compound; space group; system; experiment; method; remark; result
strontium hafnium titanium oxide (Sr₃HfTi₂O₉); P3̄m1; +3% biaxial strain in the (0001) plane; -; GGA-PBEsol; -; "lowest optical phonon at the zone centre (negative if imaginary) -98.73 cm⁻¹; mean electronic relative permittivity 5.653; long-wavelength refractive index (mean over directions) 2.378; birefringence (extraordinary less ordinary index) -0.049"
As₃BiNi₄; Pmm2; -; -; MACE-MPA-0 (machine-learned potential); -; lowest optical phonon at the zone centre (negative if imaginary) 40.67 cm⁻¹
Ti2SiGe; P2/m; +1.5% biaxial strain in the (001) plane; -; GGA-PBE; -; lowest optical phonon at the zone centre (negative if imaginary) 70.13 cm⁻¹
Fe-Co-Pd compound Fe₂CoPd; P4/mmm; -4.5% biaxial strain in the (001) plane, other dimensions held; -; GGA-PBE; -; lowest optical phonon at the zone centre (negative if imaginary) 132.3 cm⁻¹
RbLiAu2; P4/mmm; -; -; BLYP; -; lowest optical phonon at the zone centre (negative if imaginary) 41.57 cm⁻¹
GeHfO₄; F4̄3m; -; -; MACE-MPA-0 (machine-learned potential); -; lowest optical phonon at the zone centre (negative if imaginary) -57.04 cm⁻¹
defect chalcopyrite CdAl2S4; I-4; at 6 GPa; -; GGA-PBEsol; -; "lowest optical phonon at the zone centre (negative if imaginary) 89.14 cm⁻¹; mean electronic relative permittivity 5.804; long-wavelength refractive index (mean over directions) 2.409; birefringence (extraordinary less ordinary index) -0.029"
BC8 Si; -; -; -; PET-MAD-S 1.6 (machine-learned potential); -; lowest optical phonon at the zone centre (negative if imaginary) 173.5 cm⁻¹
cubic SrTiO3; Pm-3m; -1% uniaxial strain along [001]; -; PET-OMat-S (machine-learned potential); -; lowest optical phonon at the zone centre (negative if imaginary) -141.3 cm⁻¹
6H-SZn; -; -; SZn (SZn type): electronic permittivity = 5.07; GGA-PBE; -; "lowest optical phonon at the zone centre (negative if imaginary) 42.02 cm⁻¹; mean electronic relative permittivity 5.928"
AlB2-type TaB2; P6/mmm; +3.38% shear strain between [11-20] and [1-100]; -; PET-MAD-S 1.6 (machine-learned potential); -; lowest optical phonon at the zone centre (negative if imaginary) 398.8 cm⁻¹
RuNiAl2; P4/mmm; -; -; WC; -; lowest optical phonon at the zone centre (negative if imaginary) 169.5 cm⁻¹
AuFeC2O6; R-3; -; -; MACE-MPA-0 (machine-learned potential); "not the ground state; doubtful: it relaxed to a cell whose proportions differ from the given one's by over 8%"; lowest optical phonon at the zone centre (negative if imaginary) 47.29 cm⁻¹
rock-salt CSi; Fm3̄m; +2% biaxial strain in the (001) plane; -; GFN1-xTB (tight binding); -; lowest optical phonon at the zone centre (negative if imaginary) 124.8 cm⁻¹
CGe₂O₆; C2; -; -; GGA-PBEsol; -; lowest optical phonon at the zone centre (negative if imaginary) 131.8 cm⁻¹
Al₆AsP₅; P4̄m2; -; -; GFN1-xTB (tight binding); -; lowest optical phonon at the zone centre (negative if imaginary) 65.65 cm⁻¹
lutetium cobalt phosphide (LuCo₃P₂); P6/mmm; -; -; PET-OMat-S (machine-learned potential); -; lowest optical phonon at the zone centre (negative if imaginary) 73.43 cm⁻¹
AsGa₃Sb₂; Imm2; -; -; MACE-MPA-0 (machine-learned potential); -; lowest optical phonon at the zone centre (negative if imaginary) 57.32 cm⁻¹
Co-Pt-Ni compound CoPtNi₂; R3̄m; -; -; EAM (force field); -; lowest optical phonon at the zone centre (negative if imaginary) 65.89 cm⁻¹
SeTeW; -; 2D slab; -; SevenNet-l3i5 (machine-learned potential); doubtful: it relaxed to a cell whose proportions differ from the given one's by over 8%; lowest optical phonon at the zone centre (negative if imaginary) 58.20 cm⁻¹
InAl2N3; Immm; -; -; GGA-PBE; -; lowest optical phonon at the zone centre (negative if imaginary) -99.92 cm⁻¹
ordered Si₀.₅Ge₀.₅; P6̄m2; -1% uniaxial strain along [11-20]; -; GFN1-xTB (tight binding); -; lowest optical phonon at the zone centre (negative if imaginary) 61.85 cm⁻¹
Ti-W compound TiW; P2₁/m; +0.5% biaxial strain in the (001) plane; -; GGA-PBEsol; -; lowest optical phonon at the zone centre (negative if imaginary) 130.4 cm⁻¹
CuPt-ordered InGaSb2; R3m; +2% uniaxial strain along [11-20], other dimensions held; -; PET-OMat-S (machine-learned potential); -; lowest optical phonon at the zone centre (negative if imaginary) 30.00 cm⁻¹